Q: What does optB88-vdW//rev-vdW-DF2 give for Ru(EtCp)2 adsorbed on Al-terminated RuAl(100) precovered with 1.9 (EtCp) per nm² (A = 1.61 nm²) (remark: the same calculation in rev-vdW-DF2 missed its lab check on clean surfaces; the layer has a lower arrangement that the search missed)?
A: The E$_{ads}$ (negative if bound) is -1.16 eV and the adsorption energy difference from the bare surface (positive if weaker) is -0.29 eV.

Task: estimate the r²SCAN+rVV10//rev-vdW-DF2 result for CH$_3$/C54-TiSi$_2$(111) (Si termination, N(CH$_3$)$_2$ precoverage 3.7 nm⁻²) (A = 1.36 nm²) (remark: the same calculation in rev-vdW-DF2 missed its lab check on clean surfaces).
Answer: E$_{ads}$ (negative if bound) -1.83 eV and adsorption energy difference from the bare surface (positive if weaker) 0.26 eV

Q: What does ωB97M-V//r²SCAN+rVV10 give for WF$_6$/diamond(100)-2×1 (bare, symmetric dimers) (molecularly adsorbed at 0.99 per nm²) (remark: the same calculation in r2SCAN+rVV10 missed its lab check; at best metastable, as a reacted form is lower in r2SCAN+rVV10)?
A: The adsorption energy E$_{ads}$ (negative = exothermic) is -0.42 eV.

Q: What does optB88-vdW//rev-vdW-DF2 give for N$_2$H$_4$(ads) on F-precovered Ru(0001) with an F areal density of 11.8 × 10^14 cm⁻² (A = 1.02 nm²) (remark: the same calculation in rev-vdW-DF2 missed its lab check on clean surfaces)?
A: The E$_{ads}$ (negative if bound) is -3.03 eV and the adsorption energy difference from the bare surface (positive if weaker) is -1.35 eV.

Q: What does HSE06-D3//r²SCAN+rVV10 give for adsorbed BCl$_3$ on a hydroxylated α-Al$_2$O$_3$(1-102) slab with 4.1 terminal OH and 4.1 bridging OH per square nanometre (molecularly adsorbed at 0.82 per nm²) (remark: not checked against measurements)?
A: The adsorption energy E$_{ads}$ (negative = exothermic) is -2.02 eV.

Q: What does rev-vdW-DF2 give for (CH$_3$)$_3$CNH$_2$ adsorbed on (CH$_3$)$_3$CN-precovered Mo(110) with 2.9 (CH$_3$)$_3$CN per nm² (A = 1.75 nm²) (remark: this method missed its lab check on clean surfaces)?
A: The E$_{ads}$ (negative if bound) is -0.41 eV.

Task: estimate the HSE06-D3//r²SCAN+rVV10 result for Ru(EtCp)2 adsorbed on hydroxylated monoclinic HfO2(-111), with 2.3 terminal OH, 2.3 bridging OH and 2.3 H2O per nm² (coverage 0.76 per nm², intact) (remark: not checked against measurements).
Answer: adsorption energy E$_{ads}$ (negative = exothermic) -1.02 eV

Q: What does optB88-vdW//rev-vdW-DF2 give for AlI$_3$_ad on the CoAl(110) facet terminated by both Al and Co in the presence of 14.3 preadsorbed aluminum atoms per nm² (A = 0.91 nm²) (remark: the same calculation in rev-vdW-DF2 missed its lab check on clean surfaces)?
A: The E$_{ads}$ (negative if bound) is -2.79 eV.